According to r²SCAN ΔSCF, a-GaZnO (Ga:Zn = 1:1) (defect-free, quenched sample 7) (remark: such values missed their lab check; a learned potential made the glass) has a Δ(ΔBE) vs. crystalline β-Ga2O3 (mean O 1s BE minus mean Ga 2p BE) of -0.12 eV and a Δ[E_B(O 1s) − E_B(Zn 2p)] (mean binding energies, relative to crystalline ZnO) of -0.28 eV.